Calculated properties

Sn2SiGeO8 (Immm) by GGA-PBEsol → volume 10 Å³ per atom
tetragonal Hf3Nb2O10 (I4/mmm) by MACE-MPA-0 (machine-learned potential) → volume 11 Å³ per atom
tetragonal Na2Ba2H3F3 (P-4m2) by PET-OMat-S (machine-learned potential) → volume 16 Å³ per atom
trigonal Ga3AlAs3Sb (P3m1) by GFN1-xTB (tight binding) → volume 25 Å³ per atom